Simulation summary

Calculations on the reaction SiH2Cl2(g) + H* → SiH2Cl* + HCl(g) (exchange with a surface group; the molecule's Si atom gives one of its own H atoms to the leaving group, and takes the surface's) at a surface Sn atom next to Ge on H-terminated Ge(001)-(2×1) (surface supercell of 2.56 nm²) with rev-vdW-DF2//r2SCAN+rVV10 (remark: not checked against measurements) yield an adsorption energy before reaction (negative if bound) of -0.24 eV, a reaction energy (from the separated reactants to the separated products) of 0.43 eV, a reaction energy (from the separated reactants to the adsorbed products, before desorption) of 0.20 eV and a desorption energy of the gaseous product of 0.23 eV.

Calculations on an O atom (in C4H10GaO3; bonded to 2 O) of the adsorbed product of the step O-GaEt2* + O3 → O-GaEt(OOOEt)* (earlier: GaEt3 binds at O-H and loses Et as C2H6) on α-cristobalite SiO2(101) with 4.9 single silanols per nm² (coverage 0.61 per nm²) with r2SCAN on r2SCAN+rVV10 geometries (remark: the product may have lower forms) yield a Bader charge of O (ground state) of -0.07 e.

Calculations on an O atom (bonded to 2 Ga and 2 Zn; 2.73 Å from the defect) at an O vacancy (charge +2; the missing O was bonded to 3 Ga; nearest metals Ga at 2.7 Å, Ga at 2.7 Å, Ga at 3.3 Å, Zn at 3.3 Å and Ga at 3.3 Å) in amorphous Ga-Zn-O with Ga:Zn = 2:1 with DFT-r2SCAN (remark: not checked against measurements; a learned potential made the glass; without the cell's charged background, about 0.2 eV higher per unit of positive charge; with the core hole its sign may differ) yield an initial-state O 1s binding-energy shift (relative to its element's mean in the defect-free film) of 0.27 eV and an initial-state O 1s binding-energy shift (relative to the same atom without the defect) of 0.41 eV.

With DFT-r2SCAN, we obtain for the F-O pair (F off-centre on a vacant Ru site and interstitial O) in Ru (P63/mmc) (96-site supercell, 3.36 Å apart, sharing no host neighbours, F beside 3 Ru, O beside 4 Ru) (remark: not checked against measurements; may include binding to the vacancy beside F; the interaction reaches far, so further shells and periodic images may matter) a binding energy (positive if they attract) of 0.428 eV.

With r2SCAN on HSE06 geometries, we obtain for a complex of substitutional fluorine on the oxygen site and an oxygen monovacancy in zirconium orthosilicate (I4<sub>1</sub>/amd, tetragonal) (charge -2, spin 1/2, about Cs symmetry, nucleus: Zr with 6 O at 2.11 to 2.33 Å and 1 F at 2.26 Å, 3.38 Å from the atom with the most spin) (remark: hardly checked against measurements for such a metal; the orbital term is left out, and may be large; the isotropic part lacks core polarization; in a test radical the isotropic part was over 25% off the all-electron value) an axial ⁹¹Zr hyperfine coupling b (A∥ = a + 2b) of 1.01 MHz.

With PBEsol on HSE06 geometries, we obtain for a complex of substitutional aluminum on the hafnium site and substitutional scandium on the hafnium site in m-hafnium dioxide (charge -1, spin 1/2, about C1 symmetry, nucleus: Hf with 7 O at 2.07 to 2.22 Å, 3.14 Å from the atom with the most spin) (remark: this charge is never the stable one; the isotropic part lacks core polarization) an isotropic ¹⁷⁷Hf hyperfine coupling a of -7.40 MHz and an axial ¹⁷⁷Hf hyperfine coupling b (A∥ = a + 2b) of -0.29 MHz.

With DFT-r2SCAN, we obtain for a complex of a substitutional antimony impurity and a substitutional tellurium impurity in diamond cubic elemental silicon (total spin moment of 0 μB in the +3 charge state and 1 μB in the +2 charge state) (remark: the pair isn't bound at some charges; one charge would lose its carrier to a band; this method missed its lab check) a transition level above valence band (+3/+2) of -0.18 eV and a transition level below conduction band (+3/+2) of 0.96 eV.

Calculations on a complex of substitutional zirconium on the aluminum site and substitutional zirconium on the aluminum site in sapphire (aluminium oxide) (charge -1, spin 1/2, about Ci symmetry, nucleus: Al with 6 O at 1.85 to 2.00 Å, 3.55 Å from the atom with the most spin, mean of 2 alike) with DD-PBE0 on HSE06 geometries (remark: the isotropic part lacks core polarization) yield an isotropic ²⁷Al hyperfine coupling a of 6.84 MHz and an axial ²⁷Al hyperfine coupling b (A∥ = a + 2b) of 0.53 MHz.

With TASK, we obtain for V_N near the interface of coherently strained Al<sub>0.5</sub>Ga<sub>0.5</sub>N on GaN(0001) (in GaN, 4.2 Å from interface 1 (GaN (0001), Ga face, against Al<sub>0.5</sub>Ga<sub>0.5</sub>N), 4 Ga neighbours) (remark: one site in one model; the same calculation in HSE06 missed its lab check) an effective correlation energy U (charge +2) of -0.17 eV, an effective correlation energy U (charge +1) of 2.81 eV and an effective correlation energy U (charge 0) of 0.04 eV.

Calculations on vacancy-mediated migration of potassium in titanium (P6<sub>3</sub>/mmc, hexagonal) (on the Ti sublattice, in a pair with one Ti vacancy) with DFT-r2SCAN (remark: a structure wasn't relaxed in its final electronic state) yield a magnetic moment of K (in the lowest state) of 0 μB, a relaxation volume (in the lowest state) of 7.4 Å³ and a shortest K-Ti distance (in the lowest state) of 2.81 Å.

With r2SCAN on HSE06 geometries, we obtain for a complex of a substitutional germanium impurity and a substitutional magnesium impurity in diamond (carbon) (charge +1, spin 1/2, about Cs symmetry, nucleus: C with 4 C at 1.49 to 1.54 Å, 2.42 Å from the atom with the most spin) a net spin on the atom (in its Voronoi cell) of 0.015 electrons.

With HISS, we obtain for the N_O defect in a-Ga-Zn-O (Ga/Zn = 5/1) (O site, d(Ga–O) = 1.84, 1.88, 1.90 Å in the defect-free cell) (remark: a learned potential made the glass; not checked against measurements, and a related check on crystals missed; a single hole may be bound too weakly; one site in one model) an effective correlation energy U of 0.96 eV.

Calculations on gold at an interstitial site in dipalladium silicide (P-62m, hexagonal) with optB86b-vdW on r2SCAN geometries (remark: not checked against measurements) yield a solution energy (against bulk Au) of 0.79 eV.

Calculations on a C atom (in C2H6Al; bonded to 3 H and Al; C-Al 2.02 Å) of the adsorbed product of the step AlHMe2 → AlMe2* + H* on clean Co(0001) surface (adsorption density 1.19 nm⁻²) with RPBE ΔSCF on r2SCAN+rVV10 geometries (remark: not checked against measurements; the product may have lower forms) yield a core-level C 1s binding-energy shift (relative to C bonded to 3 H and Al in gaseous AlHMe2, after adding the adsorbate-free surface's work function) of -1.74 eV.

With DD-PBE0, we obtain for interstitial O<sub>2</sub> in amorphous Ga-Zn-O (Ga:Zn = 1:5) (remark: a learned potential made the glass; not checked against measurements; it may sooner change its charge at most sites; a lower hop is often missed; one hop doesn't show how mobile it is) a standard deviation over sites beside voids of the lowest single-hop barrier (charge 0, O2 moves to another place) of 0.49 eV.

Calculations on a complex of substitutional aluminum on the zinc site and substitutional copper on the zinc site in wurtzite zinc(II) oxide (charge +1, spin 1/2, about Cs symmetry, nucleus: Zn with 4 O at 1.97 to 1.99 Å, 3.18 Å from the atom with the most spin, mean of 2 alike) with r2SCAN on HSE06 geometries yield a quadrupole coupling eQVzz/h of ⁶⁷Zn of -3.27 MHz and a net spin on the atom (in its Voronoi cell) of 0.002 electrons.